Simulation summary

Q: What does rev-vdW-DF2 give for CH3C(O)2CHC(C)O adsorbed on Mo(110)?
A: The sum of net atomic Bader charges over the adsorbate is -2.78 e, the work function change upon adsorption at one adsorbate per 1.12 nm² is -0.31 eV and the ω_max of the adsorbate (harmonic) is 3048 cm-1.

Q: What does rev-vdW-DF2 give for AlH3(N(CH3)3) adsorbed on Ir(111) precovered with 11.6 F per nm² (supercell area of 1.03 nm²) (remark: it may split as it lands)?
A: The sum of net atomic Bader charges over the adsorbate is 1.83 e, the adsorption-induced work function shift Δφ is -2.76 eV and the ω_max of the adsorbate (harmonic) is 3042 cm-1.

Q: What does r2SCAN+rVV10 give for tBuNHNH2 adsorbed on α-cristobalite SiO2(101) with 4.9 single silanols per nm² (coverage 0.61 × 10¹⁴ cm⁻², molecular state)?
A: The adsorbate charge state from Bader charge analysis (net charge, electron gain negative) is 0.13 e and the vacuum-level change caused by the adsorbate is -0.76 eV.

Task: estimate the r2SCAN+rVV10 result for RuCp2 adsorbed on Ru(0001), with a full layer of H in fcc hollows (coverage 0.99 × 10¹⁴ cm⁻², molecular state).
Answer: adsorbate charge state from Bader charge analysis (net charge, electron gain negative) 0.06 e and ΔWF on adsorption -0.55 eV

Q: What does rev-vdW-DF2 give for CCHCHCHCO adsorbed on Co(0001)?
A: The sum of net atomic Bader charges over the adsorbate is -1.24 e, the work function change upon adsorption at one adsorbate per 0.85 nm² is -0.59 eV and the ω_max of the adsorbate (harmonic) is 3077 cm-1.

Task: estimate the r2SCAN+rVV10 result for Hf(NMe2)4 adsorbed on bare Rh(111) (coverage 1.01 per nm², intact).
Answer: adsorbate charge state from Bader charge analysis (net charge, electron gain negative) 0.26 e and ΔWF on adsorption -1.87 eV

Q: What does r2SCAN+rVV10 give for SiH(NMe2)3 adsorbed on TiN(111), with a full layer of O in the places of the next N (coverage 1.08 per nm², intact) (remark: an idealized termination; at best metastable, as a reacted form is lower in r2SCAN+rVV10; a bond of the surface opens)?
A: The adsorbate charge state from Bader charge analysis (net charge, electron gain negative) is 0.22 e and the ΔWF on adsorption is -3.08 eV.

Q: What does r2SCAN+rVV10 give for Zr(NMe2)4 adsorbed on bare monoclinic HfO2(-111) (coverage 0.76 × 10¹⁴ cm⁻², molecular state)?
A: The adsorbate charge state from Bader charge analysis (net charge, electron gain negative) is 0.09 e and the vacuum-level change caused by the adsorbate is -0.64 eV.

Q: What does r2SCAN+rVV10 give for H(ads) on bare Nb(110), atomic adsorption (0.81 adsorbates per nm²)?
A: The adsorbate charge state from Bader charge analysis (net charge, electron gain negative) is -0.61 e, the ΔWF on adsorption is -0.02 eV and the absolute Hirshfeld spin moment of the adsorbate is 0.00 μ_B.

Q: What does r2SCAN+rVV10 give for MeNH2 adsorbed on bare Si(100), with buckled dimers (p(2×2)) (coverage 0.85 × 10¹⁴ cm⁻², molecular state)?
A: The adsorbate charge state from Bader charge analysis (net charge, electron gain negative) is -0.01 e and the vacuum-level change caused by the adsorbate is -0.93 eV.

Task: estimate the r2SCAN+rVV10 result for ZnEt2 adsorbed on bare α-Al2O3(0001) (coverage 0.73 × 10¹⁴ cm⁻², molecular state) (remark: at best metastable, as a reacted form is lower in r2SCAN+rVV10).
Answer: adsorbate charge state from Bader charge analysis (net charge, electron gain negative) -0.07 e and vacuum-level change caused by the adsorbate -0.48 eV

Task: estimate the rev-vdW-DF2 result for SiI₂N(CH₃)₂(ads) on hex. MoSi₂(101̄1) (Si-term.).
Answer: sum of net atomic Bader charges over the adsorbate -0.47 e, work function change upon adsorption at one adsorbate per 1.07 nm² -0.50 eV and ω_max of the adsorbate (harmonic) 3048 cm-1

Task: estimate the r2SCAN+rVV10 result for acetone adsorbed on amorphous Si2N2O with 1.7 NH2, 3.4 OH and 3.4 NH per nm² (coverage 0.85 × 10¹⁴ cm⁻², molecular state) (remark: one small patch, and a learned potential made the glass; the surface is metastable, as it has a lower form).
Answer: adsorbate charge state from Bader charge analysis (net charge, electron gain negative) -0.42 e and vacuum-level change caused by the adsorbate -0.39 eV

Task: estimate the r2SCAN+rVV10 result for Te(iPr)2 adsorbed on bare Cu(111) (coverage 0.67 per nm², intact).
Answer: adsorbate charge state from Bader charge analysis (net charge, electron gain negative) 0.19 e and ΔWF on adsorption -1.13 eV